Compound  Method  Log10 of the holes per cm³
solid solution of 10 mol% SnS in SnSe, Ag-doped at a level of 10^18.55 cm⁻³, after growth at 400 °C with anion share 0.85  Ours   (r2SCAN)  19.62